| crystal | space group | theory | remark | calculated lowest direct band-gap energy E_dir [eV] |
|---|---|---|---|---|
| Ge4Si3 | R3m | HSE06 | - | 1.439 |
| orthorhombic ordered AuCl0.5I0.5 | Amm2 | r2SCAN+rVV10 | doubtful: the gap is so narrow that the bands may be crossed or inverted | 0.434 |